Calculated properties

Q: What does LAK on r2SCAN geometries give for an In atom (with a share of the trapped electrons; neighbours O at 2.11, 2.25 and 2.32 Å; nearest metal Ga at 3.12 Å; 3.23 Å from the defect) at interstitial H (charge -1; as a hydroxyl; nearest metals Ga at 2.3 Å, Ga at 2.4 Å, Ga at 3.0 Å, Ga at 3.0 Å and Ga at 3.1 Å) in amorphous InGaZnO4 of low density (5.53 g/cm³) (remark: such values missed their lab check, which had only other elements; a learned potential made the glass; metals trap two of the electrons, and in HSE06 such forms are almost never as stable as charge +1; includes a lasting rearrangement of the glass)?
A: The quadrupole coupling C_Q of ¹¹⁵In is 216 MHz and the field-gradient asymmetry η is 0.80.

Task: estimate the r2SCAN+rVV10 result for H2Se adsorption on Si(100)-2×1 with a single H on each atom of every dimer (not dissociated, surface concentration 0.85E14 cm-2).
Answer: deformation energy of the surface 0.00 eV, deformation energy of the adsorbate 0.00 eV, interaction energy of the deformed adsorbate and surface -0.17 eV, nonlocal dispersion term of the adsorption energy -0.13 eV, zero-point energy change on adsorption 0.02 eV and highest harmonic wavenumber of the adsorbate 2421 cm-1

Q: What does RPBE//rev-vdW-DF2 give for RuO adsorbed on Al-terminated RuAl(100) (remark: the same calculation in rev-vdW-DF2 missed its lab check)?
A: The formation energy (against Ru(s), H2O(g) and H2(g)) is 0.85 eV.

Task: estimate the r2SCAN+rVV10 result for the hydroxylated (0001) face of hexagonal-phase La2O3 in a rearranged configuration with OH, after exchanging 5.0 OH per square nanometer for bromine (surface area of 1.20 nm² per cell) (remark: a rebuilt layer, which a real surface needn't reach; from a provisional projection).
Answer: mean ICOHP of the intact back bonds to O before the modification (surface La bonded to 2 Br of the added atoms) -3.13 eV and mean ICOHP of the intact back bonds to O after the modification (surface La bonded to 2 Br of the added atoms) -3.02 eV

Q: What does RPBE ΔSCF on r2SCAN+rVV10 geometries give for an F atom (bonded to W, and to Ni of the surface) of intact adsorbed WF6 on clean NiSi(010) (Pnma setting, b the shortest axis) (surface concentration Γ = 0.89 nm⁻²) (remark: its lab check passed, but had no case like this; the thin slab distorts; the surface is metastable, as it has a lower form; partly dissociated, with a bond stretched by over 18%; at best metastable, as a reacted form is lower)?
A: The core-level F 1s binding energy (from the Fermi level, calibrated to one measured line) is 684.64 eV.

Task: estimate the transition-state theory on optB88-vdW//r2SCAN+rVV10 result for the reaction OH* + BuPO3H2 → O2P(OH)Bu* + H2O (BuPO3H2 = butylphosphonic acid) on amorphous SiO2 with 4.1 OH per nm² (1.45 nm² cell, gas at 10 Pa) (remark: r2SCAN+rVV10 missed its lab check on sticking probabilities; one patch of a glass that a learned potential made; the slab has a lower form).
Answer: log10 of the net rate per site in s⁻¹, ignoring competing reactions (150 °C) -0.2, log10 of the net rate per site in s⁻¹, ignoring competing reactions (250 °C) 1.5, log10 of the net rate per site in s⁻¹, ignoring competing reactions (350 °C) 0.7 and log10 of the net rate per site in s⁻¹, ignoring competing reactions (450 °C) 0.0

Q: What does HSE06 on r2SCAN+rVV10 geometries give for tetragonal (P42/nmc) HfO2 with Y on 6.25% of the cation sites and compensating vacancies on 1.56% of the O sites (stress-free, one quasi-random Hf30Y2O63 cell) (remark: not checked against measurements)?
A: The theoretical band gap (counting any defect levels) is 6.1 eV.

Task: estimate the rev-vdW-DF2 on r2SCAN+rVV10 geometries result for isolated Sn atom on substrate-free 1H-MoSe2 single layer with two side-by-side through-thickness Se divacancies (remark: the same calculation in r2SCAN+rVV10 missed its lab check).
Answer: binding energy (at its deepest site, against the free atom, positive if bound) 3.81 eV, energy relative to the free atom (at the transition state for passing through) -2.46 eV, energy relative to an adatom on the pristine sheet (at its deepest site) -2.70 eV and energy relative to an adatom on the pristine sheet (at the transition state for passing through) -1.35 eV